Computed values

We ran r²SCAN on NiCoSi in Pnma, orthorhombic and found that its longest Co–X distance (X = first-shell neighbor) is 2.639 Å.